TASK run on C6H11NO2 (Pna21, #33), under 2 GPa finished: calculated VBM–CBM gap = 5.95 eV
HSE run on KAg2SbCl6 (R3, #146) finished: calculated VBM–CBM gap = 4.11 eV
DFT-LDA run on Ti2CrRu (Fm-3m) (remark: doubtful) finished: average volume per atom = 13.4 Å³ per atom
r²SCAN run on SrPd2Pb2 (P4/nmm, #129), lattice parameters set to SrPd2Sn2 values finished: average distance from each atom to its closest neighbor = 2.826 angstrom, avg. 1NN shell distance (Pb site) = 2.694 angstrom